Formula	System	Method	Remark	Cl 2p3/2 binding energy shift relative to Cl bonded to H in gas-phase HCl [eV]
β-Si3N4(0001) with 6.0 NH2 and 6.0 NH per nm²	Cl atom (in Cl4Mo; bonded to Mo; one of 4 alike) of the adsorbed product of the step N-H* + MoCl5 → N-MoCl4* + HCl, coverage 0.67 per nm²	PBEsol ΔSCF on r2SCAN+rVV10 geometries	not checked against measurements; the product may have lower forms	-5.58